Computed values

With PBEsol+U, we obtain for a neutral Ti interstitial in YTiSi2O7 [C2] (33-atom cell) a net μ$_{spin}$ per cell of 5 μB and a maximum spin magnetic moment on a single atom of 1.356 μB.
With TM, we obtain for Nb substituting for Hf (site 1 of 2) in Pb3Hf2TiO9 [P3m1] (1 in 4) (remark: doubtful: the moment doesn't fit the electron count, so bands are partly filled on this k-mesh) a net μ$_{spin}$ per cell of 0.500 μB and a maximum spin magnetic moment on a single atom of 0.237 μB.